Computed values

With rMS-RPBEl, we obtain for monoclinic GaCrInF₆ (space group C2) (remark: doubtful: it includes the strain energy of another functional's geometry) an E_f of -2.1 eV atom⁻¹.
With r2SCAN meta-GGA, we obtain for trigonal AgScO₂ (space group P3m1) an E_f of -2.4 eV atom⁻¹.
Calculations on cubic SnCuCo₂ (space group Fm-3m) with r2SCAN meta-GGA yield an E_f of 0.2 eV atom⁻¹.
Calculations on monoclinic MoNb₆ (space group C2/m) with PET-OMat-S (machine-learned potential) yield an E_f of 0.0 eV atom⁻¹.
With DFT (PBEsol), we obtain for orthorhombic Co₂Nb₂GeSi (space group Pmc2₁) an E_f of -0.7 eV atom⁻¹.
Calculations on cubic RhKCs₂Cl₆ (space group Fm-3m) with r2SCAN meta-GGA yield an E_f of -1.7 eV atom⁻¹.
With r2SCAN meta-GGA, we obtain for SrPtGa (space group P213) an E_f of -0.9 eV atom⁻¹.
With HSE06 hybrid DFT, we obtain for ZrTiPt2Si2 (space group R3m) an E_f of -1.2 eV atom⁻¹.